Calculated properties

* InScGe2O7 in C2: MACE-MPA-0+D3(BJ) (machine-learned potential) V/N 12.9 Å3/atom
* LiLuZn in P-62m: WC mean density of states in a window of roughly ±0.4 eV centred on E_F 0.817 states/eV per atom
* Cu2MoBr6 in R-3: LDA (remark: doubtful: it includes the strain energy of another functional's geometry) formation energy per atom -0.62 eV/atom
* In2ZrF6 in C2/m: r2SCAN+SOC formation energy per atom -3.04 eV/atom
* Cd4SnSe5 in I4/mmm: PET-MAD-S 1.6 (machine-learned potential) V/N 23.7 Å3/atom
* Ti4Ru in I4/m: r2SCAN (remark: without LO-TO splitting) ω_max(Γ) 293 cm^-1
* GeSi8C in R3m, +1% biaxial strain in the (10-10) plane: GFN1-xTB (tight binding) E_strained − E_unstrained 1.586 meV per atom, average in-plane stress (σ_xx + σ_yy)/2 (tensile > 0) 1.579 GPa
* InGa3AlN5 in R3m, -0.8% biaxial strain in the (0001) plane: PBEsol min. optical phonon freq. at Γ (imag. as negative) 66.19 cm^-1
* orthorhombic LaScO3 in Pnma: r2SCAN low-frequency dielectric constant 29.9 [lab value: static permittivity 30 (298 K)]
* GeSi3 in P-6m2, -3% biaxial strain in the (0001) plane: GFN1-xTB (tight binding) E_strained − E_unstrained 23.95 meV per atom, average in-plane stress (σ_xx + σ_yy)/2 (tensile > 0) -5.897 GPa
* BaCuP in P6_3/mmc: WC mean density of states in a window of roughly ±0.2 eV centred on E_F 0.147 states/eV per atom
* SrPdIn in C2/m: vdW-DF-cx V/N 25.1 Å3/atom